DFT results

r²SCAN run on MoP (space group P-6m2), free-standing 1.12 nm thick (10-10) film, 8 atomic layers, unlike faces with the top one P-terminated, with 9.7 F atoms/nm² adsorbed in an ordered layer on the top face finished: perpendicular offset Δz of F above the highest-lying atom of the film = 1.59 Å, shortest F(ads)–P interatomic distance = 1.59 Å